Relaxed structures from a DFT study of a recoiling P atom in InP (F-43m); bonded to 4 In, 144-atom cell at 0 K, 33° from pointing at a bonded neighbour, on a line that passes 0.7 Å from the P atom 4.1 Å ahead

They can include metastable forms, forms that only their symmetry keeps from distorting, and reference structures, such as a clean host or a free molecule. Many lattices were held, and may come from another functional. Learned potentials proposed many of the starting structures, and made any amorphous part.

A supercell after a recoil (72 In and 72 P atoms), relaxed in r2SCAN:
144
Lattice="11.8041 -8.8531 -8.8531 11.8041 -8.8531 8.8531 -11.8041 -8.8531 8.8531" pbc="T T T"
In 8.846 -8.874 -5.938
P 15.771 -13.055 -4.641
P 7.372 -10.366 -4.476
P 13.197 -10.248 -4.51
In 11.893 -14.65 -2.962
In 16.683 -14.647 -2.981
In 8.848 -11.832 -2.987
In 14.996 -11.259 -2.983
In 5.903 -8.889 -2.998
In 11.781 -8.838 -2.972
P 13.436 -13.068 -1.585
P 7.376 -13.291 -1.483
P 10.323 -10.358 -1.513
P 4.432 -10.339 -1.491
P 7.376 -7.43 -1.51
P 4.436 -4.457 -1.497
P 15.967 -16.333 -1.357
In 2.956 -14.759 -0.053
In 8.858 -14.788 -0.03
In 5.911 -11.8 -0.002
In 11.818 -11.825 -0.041
In 2.957 -8.886 0.006
In 8.853 -8.901 -0.035
In 5.906 -5.953 -0.044
In 2.963 -2.976 -0.021
In 14.576 -14.675 0.054
P 1.352 -4.437 1.336
P 7.38 -16.275 1.43
P 1.468 -16.225 1.406
P 19.181 -16.233 1.438
P -1.506 -13.308 1.424
P 4.426 -13.296 1.443
P 10.326 -13.301 1.439
P -1.545 -7.438 1.416
P -1.498 -1.5 1.429
P 13.199 -16.247 1.496
P 16.192 -13.288 1.45
P 1.472 -10.359 1.478
P 13.244 -10.407 1.53
P 7.371 -10.312 1.502
P 4.423 -7.377 1.486
In 2.759 -5.939 2.792
In 8.802 -17.775 2.93
In 2.929 -17.715 2.851
In 14.761 -17.705 2.909
In -0.012 -14.777 2.903
In 5.9 -14.799 2.893
In 17.706 -14.75 2.904
In -2.999 -11.854 2.897
In 2.959 -11.835 2.941
In 8.848 -11.841 2.93
In -0.064 -8.898 2.909
In -2.955 -5.937 2.922
In -0.017 -2.967 2.916
In 11.718 -14.793 2.976
In 14.707 -11.895 3.007
In 11.81 -8.894 2.967
In 5.918 -8.806 3.004
P 4.423 -16.286 4.34
P 7.736 -7.473 4.345
P 7.36 -19.284 4.404
P 13.295 -19.183 4.385
P 10.26 -16.298 4.427
P -1.497 -16.231 4.393
P 16.245 -16.247 4.384
P -4.444 -13.304 4.413
P 1.483 -13.337 4.405
P 7.346 -13.319 4.384
P -1.513 -10.384 4.388
P 10.363 -10.422 4.416
P 4.415 -10.322 4.426
P -4.408 -7.392 4.439
P 1.409 -7.402 4.385
P -1.478 -4.447 4.389
P 13.246 -13.378 4.459
P 7.171 -5.498 5.113
In 5.554 -18.088 5.791
In 8.903 -20.669 5.905
In 14.755 -20.656 5.88
In 11.809 -17.73 5.875
In 8.678 -14.911 5.876
In -2.967 -14.782 5.879
In 2.978 -14.842 5.854
In 14.773 -14.815 5.903
In -0.033 -11.879 5.854
In 11.774 -11.913 5.921
In -5.9 -11.813 5.885
In 5.889 -11.835 5.869
In -2.908 -8.856 5.895
In 2.818 -8.941 5.864
In -5.909 -5.924 5.902
In 8.982 -8.974 5.965
P 7.363 -22.305 7.156
P 13.276 -22.13 7.347
P 7.133 -16.466 7.266
P 10.189 -13.383 7.311
P 4.422 -13.325 7.333
P -1.412 -7.337 7.333
P 10.341 -19.173 7.378
P 1.655 -16.429 7.369
P 13.28 -16.273 7.372
P -1.43 -13.382 7.361
P -4.389 -10.357 7.355
P 1.404 -10.406 7.365
P 7.361 -10.355 7.354
P 13.263 -10.389 7.351
P -7.377 -7.426 7.363
In 8.836 -23.637 8.771
In 11.798 -20.673 8.839
In 8.747 -17.743 8.785
In 0.157 -14.864 8.76
In 5.882 -14.837 8.797
In 11.704 -14.815 8.765
In -2.919 -11.867 8.81
In 8.822 -11.853 8.837
In 2.963 -11.84 8.807
In -5.912 -8.928 8.845
In -0.03 -8.872 8.831
In 5.913 -8.853 8.822
In 11.82 -8.89 8.831
In 5.147 -20.02 9.036
In 3.1 -17.906 8.998
P -1.343 -16.327 10.192
P 7.309 -19.256 10.255
P -4.378 -13.376 10.264
P 1.501 -13.314 10.287
P 7.349 -13.345 10.288
P -7.345 -10.417 10.341
P -1.489 -10.364 10.3
P 4.421 -10.339 10.279
P 4.441 -16.228 10.377
In -2.727 -14.782 11.62
In 5.945 -17.723 11.813
In 2.946 -14.76 11.814
In -5.85 -12.005 11.829
In 0.036 -11.814 11.754
In 5.888 -11.84 11.755
P -1.42 -13.281 13.229
P 4.419 -19.213 13.256
P 1.48 -16.258 13.271
P 4.429 -13.289 13.276
In 2.942 -17.75 14.739
In 0.015 -14.762 14.719
P -1.427 -16.252 16.219

A supercell after a recoil (72 In and 72 P atoms), relaxed in r2SCAN:
144
Lattice="11.8041 -8.8531 -8.8531 11.8041 -8.8531 8.8531 -11.8041 -8.8531 8.8531" pbc="T T T"
In 8.836 -8.872 -5.944
P 7.36 -10.362 -4.482
P 13.31 -10.458 -4.384
In 8.823 -11.854 -2.999
In 5.874 -8.867 -3.04
In 11.82 -8.944 -2.962
In 17.658 -14.695 -2.905
In 14.797 -11.986 -2.914
P 7.353 -13.358 -1.537
P 13.131 -13.414 -1.541
P 4.446 -10.381 -1.528
P 10.288 -10.39 -1.513
P 7.357 -7.425 -1.542
P 4.408 -4.481 -1.528
In 5.882 -5.964 -0.057
In 2.978 -14.844 -0.021
In 8.82 -14.824 -0.044
In 14.607 -14.824 -0.013
In 5.9 -11.875 -0.027
In 11.755 -11.874 -0.034
In 2.968 -8.936 -0.041
In 8.818 -8.908 -0.05
In 2.943 -2.997 -0.046
P 16.052 -13.21 1.303
P 7.356 -16.309 1.442
P 19.153 -16.232 1.428
P 10.279 -13.35 1.445
P 4.431 -7.456 1.423
P 1.482 -4.46 1.447
P 1.527 -16.325 1.481
P 13.192 -16.336 1.454
P -1.391 -13.355 1.452
P 4.448 -13.379 1.475
P 1.511 -10.41 1.456
P 7.353 -10.367 1.458
P 13.138 -10.364 1.495
P -1.393 -7.388 1.481
P -1.475 -1.513 1.461
In 17.619 -14.674 2.77
In 8.868 -17.775 2.874
In 14.741 -17.753 2.9
In 0.053 -14.845 2.944
In 11.749 -14.824 2.923
In -2.924 -11.92 2.871
In 2.983 -11.884 2.943
In 8.821 -11.861 2.92
In 14.607 -11.892 2.914
In 0.031 -8.938 2.927
In -2.975 -5.975 2.91
In 2.935 -5.998 2.879
In 0 -3.005 2.949
In 2.964 -17.835 2.987
In 5.889 -14.885 2.98
In 5.907 -8.866 2.96
In 11.707 -8.906 2.956
P 7.441 -19.331 4.335
P 16.221 -16.219 4.312
P -4.456 -13.336 4.333
P -4.456 -7.528 4.306
P 4.401 -4.53 4.331
P 13.3 -19.252 4.379
P -1.455 -16.304 4.398
P 10.3 -16.313 4.407
P 1.528 -13.381 4.425
P 13.197 -13.359 4.432
P 7.356 -13.347 4.404
P -1.487 -10.418 4.358
P 4.433 -10.37 4.41
P 10.252 -10.381 4.439
P 1.461 -7.437 4.397
P -1.522 -4.49 4.378
P 4.476 -16.427 4.525
P 7.353 -7.358 4.476
In 9.014 -20.731 5.797
In 11.85 -17.755 5.848
In -2.967 -14.817 5.824
In 14.743 -14.811 5.85
In -5.933 -11.872 5.826
In 0.008 -11.888 5.849
In -2.995 -8.966 5.832
In -5.898 -6.007 5.817
In -0.104 -6.017 5.849
In 14.771 -20.719 5.875
In 6.23 -17.774 5.883
In 2.968 -14.886 5.933
In 8.869 -14.779 5.868
In 5.901 -11.852 5.883
In 11.766 -11.839 5.89
In 2.959 -8.878 5.875
In 8.815 -8.886 5.911
P 10.405 -19.232 7.328
P 13.302 -16.291 7.347
P -1.473 -13.367 7.316
P 4.426 -13.337 7.344
P -4.454 -10.43 7.324
P 1.468 -10.381 7.319
P 13.271 -10.366 7.338
P -7.371 -7.459 7.322
P -1.558 -7.494 7.328
P 13.313 -22.215 7.351
P 7.477 -22.009 7.39
P 1.508 -16.372 7.403
P 7.448 -16.232 7.436
P 10.321 -13.324 7.374
P 7.355 -10.374 7.376
P 4.388 -7.378 7.379
P 6.789 -20.014 8.107
In 4.326 -20.186 8.264
In 11.858 -20.719 8.81
In 9.013 -17.706 8.832
In 0.003 -14.853 8.808
In 11.844 -14.786 8.812
In -2.962 -11.902 8.788
In 2.944 -11.852 8.801
In 8.848 -11.842 8.846
In -5.904 -8.935 8.804
In -0.045 -8.941 8.789
In 5.876 -8.873 8.817
In 11.811 -8.895 8.842
In 8.884 -23.626 8.865
In 3.005 -17.849 8.913
In 5.871 -14.784 8.857
P 7.472 -19.3 10.105
P -1.519 -16.285 10.287
P 4.4 -16.241 10.327
P -4.436 -13.357 10.276
P 1.484 -13.351 10.261
P 7.372 -13.325 10.304
P -7.38 -10.392 10.291
P -1.489 -10.429 10.269
P 4.413 -10.372 10.28
In 5.85 -17.857 11.645
In -5.932 -11.903 11.736
In 0.035 -11.866 11.73
In -2.974 -14.817 11.771
In 2.933 -14.791 11.798
In 5.885 -11.846 11.762
P 4.386 -19.288 13.181
P 1.462 -16.308 13.237
P -1.397 -13.386 13.187
P 4.432 -13.33 13.25
In 2.961 -17.783 14.686
In 0.029 -14.835 14.732
P -1.486 -16.263 16.217
